Computed values

Calculations on a (010)-oriented surface of TaPt3 in #59 (slab: large) with BEEF-vdW, on RPBE's structures yield a C adsorption energy (BEEF-vdW) of 2.49 eV, an O adsorption energy (BEEF-vdW) of -0.81 eV and a ΔE_C* − ΔE_O* from BEEF-vdW of 3.31 eV.

With BEEF-vdW, on RPBE's structures, we obtain for the (10-11) surface of LiIrPd3Zn3 in R-3m a C adsorption energy (BEEF-vdW) of 2.33 eV.

Calculations on a (311)-oriented surface of ThCu4Ag in #216 with BEEF-vdW, on RPBE's structures yield a C adsorption energy (BEEF-vdW) of 2.31 eV.

With BEEF-vdW, on RPBE's structures, we obtain for a (001)-oriented surface of Ta2Ni3Pd3 in #11 (slab: large) a C adsorption energy (BEEF-vdW) of 3.10 eV, an O adsorption energy (BEEF-vdW) of -1.13 eV and a ΔE_C* − ΔE_O* from BEEF-vdW of 4.22 eV.

With BEEF-vdW, on RPBE's structures, we obtain for the (001) surface of Nb2Ni3Pd3 in P21/m (slab: large) a C adsorption energy (BEEF-vdW) of 3.05 eV, an O adsorption energy (BEEF-vdW) of -1.01 eV and a ΔE_C* − ΔE_O* from BEEF-vdW of 4.06 eV.